DFT-HSE06 gives Nb$_{3}$Zn$_{2}$ [I4/mmm] (constrained to the Nb$_{3}$Au$_{2}$ lattice) a density of states N(E) averaged over approximately E$_{F}$ ± 0.2 eV of 0.580 states/eV per atom.
DFT-PBEsol predicts that AuInPdZr [F$\bar{4}$3m] ((111) biaxial strain, ε = -1%) has a density of states N(E) averaged over approximately E$_{F}$ ± 0.2 eV of 0.432 states/eV per atom, a Fermi velocity averaged over the Fermi surface of 5.792 10⁵ m/s, a total energy per atom referenced to zero strain of 3.343 meV per atom and a ⟨σ$_{∥}$⟩ (tension positive) of -2.694 GPa.